Computed values

| Crystal | Space group | Case | Functional | Surface energy [J/m2] |
|---|---|---|---|---|
| LaAgTiO4 | P4/nmm | (1 0 1) facet, O termination above La | DFT (r2SCAN) | 0.84 |
| ErMn4Al8 | I4/mmm | (110) surface, ending in half a plane of Mn over 2 Al | DFT (r2SCAN) | 1.79 |